Within DFT-PBEsol, TaScSbP [P$\bar{6}$m2, No. 187] (+2.4% uniaxial strain along [0001], other dimensions held) is found to have a DOS within ~0.4 eV of E$_F$ of 0.453 states/eV per atom, an energy difference ΔE with respect to the unstrained lattice of 6.138 meV/atom and an axial stress under uniaxial loading (tensile positive) of 4.007 GPa. Sn$_7$Li$_5$ [I4mm, No. 107] (on the lattice of Ir5Sn7) was studied in DFT-PBE, where its DOS within ~0.4 eV of E$_F$ equals 0.364 states/eV per atom. Within DFT-PBEsol, Al$_3$N$_2$P [P3m1, No. 156] is found to have a DOS within ~0.4 eV of E$_F$ of 0.080 states/eV per atom. Within DFT-PBE, In3Ag5O4 [C2/m] (at 5 GPa) is found to have a DOS within ~0.4 eV of E$_F$ of 0.258 states/eV per atom. TiMo$_3$S$_8$ [P$\bar{6}$m2, No. 187] was studied in DFT (LDA), where its DOS within ~0.4 eV of E$_F$ equals 0.152 states/eV per atom. Nb5Si3 [P63/mcm] (at 8 GPa) was studied in DFT-PBEsol, where its DOS within ~0.4 eV of E$_F$ equals 0.680 states/eV per atom. Within DFT (LDA), cubic GaMo$_4$Se$_8$ (-1.6% biaxial strain in the (001) plane) (remark: doubtful) is found to have a DOS within ~0.4 eV of E$_F$ of 0.385 states/eV per atom. Within DFT-PBE, Sn$_3$CuHf$_5$ [P6$_3$/mcm, No. 193] is found to have a DOS within ~0.4 eV of E$_F$ of 0.706 states/eV per atom. Within DFT (LDA), eta′-Sn$_5$Cu$_6$ (+3% biaxial strain in the (001) plane, other dimensions held) is found to have a DOS within ~0.4 eV of E$_F$ of 0.338 states/eV per atom, an energy difference ΔE with respect to the unstrained lattice of 21.70 meV/atom and a ⟨σ$_∥$⟩ (tension positive) of 6.325 GPa. Cu$_3$V$_{13}$ [P4/mmm, No. 123] was studied in DFT-PBE, where its DOS within ~0.4 eV of E$_F$ equals 1.224 states/eV per atom. Al$_2$PtCo [Imm2, No. 44] was studied in DFT-PBE (remark: doubtful: the average over energy may be far from the value at the Fermi level itself, and can even change the other way), where its DOS within ~0.4 eV of E$_F$ equals 0.436 states/eV per atom. Nb$_2$Se$_5$ [Pmm2, No. 25] was studied in DFT-PBE, where its DOS within ~0.4 eV of E$_F$ equals 0.480 states/eV per atom. Within DFT (LDA), Ga$_7$CCl$_{12}$ [R$\bar{3}$, No. 148] (at 8 GPa) is found to have a DOS within ~0.4 eV of E$_F$ of 0.175 states/eV per atom. VTaN$_2$ [P$\bar{6}$, No. 174] (+1.5% uniaxial strain along [1-100]) was studied in LAK, where its DOS within ~0.4 eV of E$_F$ equals 0.246 states/eV per atom. WMoGe2Si2 [Cm] (-2% biaxial strain in the (010) plane) was studied in DFT-PBE, where its DOS within ~0.4 eV of E$_F$ equals 0.183 states/eV per atom, its energy difference ΔE with respect to the unstrained lattice equals 16.21 meV/atom and its ⟨σ$_∥$⟩ (tension positive) equals -9.234 GPa. When Cr2HgS4 (Fd-3m) is measured, the ordered moment is 2.71 μB (for Cr, 4.2 K). Cr$_2$HgS$_4$ [Fd$\bar{3}$m, No. 227] was studied in DFT (LDA), where its DOS within ~0.4 eV of E$_F$ equals 0.109 states/eV per atom, its spin polarisation of the electronic states near the Fermi level equals 31.64 % and its max. atomic spin moment m$_s$ equals 2.973 Bohr magnetons. HfNbTi2O8 [Cmm2] was studied in DFT-PBE (remark: doubtful), where its DOS within ~0.4 eV of E$_F$ equals 0.340 states/eV per atom and its spin polarisation of the electronic states near the Fermi level equals 51.40 %. Within vdW-DF-C09, AlTi$_6$SiC$_4$ [P$\bar{6}$m2, No. 187] (-2.25% biaxial strain in the (0001) plane, other dimensions held) is found to have a DOS within ~0.4 eV of E$_F$ of 0.309 states/eV per atom. Sr3Hf3Al16 [C2/m] (-2% biaxial strain in the (001) plane) was studied in DFT-PBE, where its DOS within ~0.4 eV of E$_F$ equals 0.378 states/eV per atom and its ⟨σ$_∥$⟩ (tension positive) equals -2.897 GPa. SrY2CoO5 [Immm] (spins ferromagnetic) was studied in DFT-PBEsol, where its DOS within ~0.4 eV of E$_F$ equals 0.175 states/eV per atom, its spin polarisation of the electronic states near the Fermi level equals -45.49 % and its max. atomic spin moment m$_s$ equals 1.703 Bohr magnetons. pyrite-type SiP2 [Pa-3] was studied in DFT-PBE, where its DOS within ~0.4 eV of E$_F$ equals 0.123 states/eV per atom. Within LDA+SOC, In [R$\bar{3}$m, No. 166] (remark: doubtful) is found to have a DOS within ~0.4 eV of E$_F$ of 0.420 states/eV per atom. Within SCAN, ZrHf$_5$N$_6$ [P2/m, No. 10] is found to have a DOS within ~0.4 eV of E$_F$ of 0.282 states/eV per atom. Within WC, Mo$_2$WNbS$_8$ [Pmm2, No. 25] (+2.4% uniaxial strain along [100]) is found to have a DOS within ~0.4 eV of E$_F$ of 0.289 states/eV per atom. Within PBE+D3(BJ), BiSbS$_2$ [P3m1, No. 156] is found to have a DOS within ~0.4 eV of E$_F$ of 0.120 states/eV per atom. Ga$_3$InSb$_2$P$_6$ [P$\bar{4}$m2, No. 115] was studied in DFT-PBE, where its DOS within ~0.4 eV of E$_F$ equals 0.379 states/eV per atom. Within RPBE, NbTa$_2$N$_3$ [P3, No. 143] (-0.8% uniaxial strain along [11-20]) (remark: doubtful: the average over energy may be far from the value at the Fermi level itself, and can even change the other way) is found to have a DOS within ~0.4 eV of E$_F$ of 0.122 states/eV per atom. Within DFT-PBEsol, Mn2CoNiP2 [P21/m] (+3% shear strain between [001] and [010]) is found to have a DOS within ~0.4 eV of E$_F$ of 0.586 states/eV per atom, a spin polarisation of the electronic states near the Fermi level of -40.20 %, a max. atomic spin moment m$_s$ of 2.363 Bohr magnetons, an energy difference ΔE with respect to the unstrained lattice of 3.518 meV/atom and a shear component of the stress tensor of 3.447 GPa. Within r2SCAN+SOC, HfTa2Nb2C5 [P1] (Cm order) is found to have a DOS within ~0.4 eV of E$_F$ of 0.299 states/eV per atom. Nd2V2O7 [Fd-3m] was studied in DFT-PBEsol, where its DOS within ~0.4 eV of E$_F$ equals 1.349 states/eV per atom, its spin polarisation of the electronic states near the Fermi level equals 98.84 % and its max. atomic spin moment m$_s$ equals 2.858 Bohr magnetons. Within DFT-PBE, Nb3HfO8 [C222] (on the lattice of Nb3TiO8) is found to have a DOS within ~0.4 eV of E$_F$ of 0.328 states/eV per atom. Pt4PdNi3Si8 [Pm] (-1.6% biaxial strain in the (001) plane) was studied in DFT-PBE, where its DOS within ~0.4 eV of E$_F$ equals 0.268 states/eV per atom.